Simulation summary

tetragonal SSc2 [P4/nmm] was studied in PBEsol, where its unit-cell edge length a equals 3.605 Å, its lattice constant c equals 9.236 Å, its mass density equals 3.375 g/cm^3, its average nearest-neighbor distance ⟨d_NN⟩ equals 2.512 Å and its average distance between S and its 6 nearest neighbours equals 2.539 Å.
MoIr5 [C2/m] was studied in r2SCAN, where its unit-cell edge length a equals 8.651 Å, its unit cell dimension b equals 3.853 Å, its lattice constant c equals 5.454 Å, its mass density equals 20.37 g/cm^3, its average nearest-neighbor distance ⟨d_NN⟩ equals 2.695 Å and its conventional unit cell angle β equals 108.5 deg.
Within r2SCAN, Mg4Al7Ge [C2] (far pair) is found to have a unit-cell edge length a of 5.846 Å, a unit cell dimension b of 24.99 Å, a lattice constant c of 5.870 Å and a shortest Ge···Ge pair distance d_min of 5.101 Å.
Within PBEsol, Sb incorporated on the Te sublattice in a sheet of I6Li2Te (1 out of 7) is found to have a unit-cell edge length a of 7.198 Å, a distance between the outermost atomic planes of 3.411 Å, a ⟨d_NN⟩ (dopant site, 6-fold coordination) of 2.927 Å and a per-atom area change ΔA/A_0 of -0.174 %.
Within HSE06, S incorporated on the Te sublattice in zinc-blende BeTe (dopant: S, 12.5%) is found to have a unit-cell edge length a of 5.539 Å, a ⟨d_NN⟩ (dopant site, 4-fold coordination) of 2.221 Å and a lattice volume change on a per-atom basis of -4.777 %.
Pd substituting for Cu (site 3 of 5) in LaCu10In [Pmmm] (1 in 20) was studied in r2SCAN, where its unit-cell edge length a equals 4.142 Å, its unit cell dimension b equals 4.966 Å, its lattice constant c equals 8.645 Å, its ⟨d_NN⟩ (dopant site, 12-fold coordination) equals 2.696 Å and its lattice volume change on a per-atom basis equals 1.190 %.
monoclinic Ge2SeSn2Te3 [Pm] was studied in r2SCAN+rVV10, where its unit-cell edge length a equals 4.705 Å, its unit cell dimension b equals 4.187 Å, its lattice constant c equals 11.78 Å, its mass density equals 6.044 g/cm^3, its average nearest-neighbor distance ⟨d_NN⟩ equals 2.725 Å and its avg. NN distance (Se) equals 2.515 Å.
Within PBEsol, orthorhombic O4TiV [Imm2] is found to have a unit-cell edge length a of 3.726 Å, a unit cell dimension b of 3.754 Å, a lattice constant c of 9.370 Å, a mass density of 4.126 g/cm^3, an average nearest-neighbor distance ⟨d_NN⟩ of 1.905 Å and a minimum nearest-neighbour distance of 1.895 Å.